Computed values

1. Ca2Ag3Ga3 in Pm, -1.5% biaxial strain in the (010) plane: vdW-DF2 electronic density of states near the Fermi level (within about 0.2 eV) 0.482 states/eV per atom
2. CoPt₃Ni₂Si₃ in I4̄m2: r2SCAN electronic density of states near the Fermi level (within about 0.2 eV) 0.677 states/eV per atom, spin polarization around the Fermi energy -17.72 %, max. atomic spin moment ms 1.297 Bohr magnetons
3. B2 AlCo in Pm-3m: LDA electronic density of states near the Fermi level (within about 0.2 eV) 0.390 states/eV per atom
4. Sr in Im3̄m, under biaxial strain of +0.8% in the (001) plane: r2SCAN electronic density of states near the Fermi level (within about 0.2 eV) 1.208 states/eV per atom
5. AuGaTe₂ in R3m: r2SCAN electronic density of states near the Fermi level (within about 0.2 eV) 0.250 states/eV per atom
6. Al in Fm3̄m: r2SCAN electronic density of states near the Fermi level (within about 0.2 eV) 0.366 states/eV per atom, average electron speed at the Fermi level 14.92 10⁵ m/s
7. Ge2SiC in P3m1, at 4 GPa: GFN1-xTB (tight binding) electronic density of states near the Fermi level (within about 0.2 eV) 0.504 states/eV per atom
8. Hf2TiMoSi4 in Pmmm: revPBE electronic density of states near the Fermi level (within about 0.2 eV) 0.597 states/eV per atom
9. PbSiGe2 in P-4m2: PBE electronic density of states near the Fermi level (within about 0.2 eV) 0.102 states/eV per atom
10. CsAgF₃ in I4/mcm, under biaxial strain of +2.4% in the (001) plane: PBEsol electronic density of states near the Fermi level (within about 0.2 eV) 0.215 states/eV per atom, strain energy Es 2.586 meV per atom, average in-plane stress (tensile positive) 1.000 GPa
11. TaTiSi₄ in Amm2: r2SCAN electronic density of states near the Fermi level (within about 0.2 eV) 0.388 states/eV per atom
12. IrPt in R3̄m, +3% equibiaxial strain in (101̄0), other strain components zero: WC electronic density of states near the Fermi level (within about 0.2 eV) 1.521 states/eV per atom, average electron speed at the Fermi level 4.305 10⁵ m/s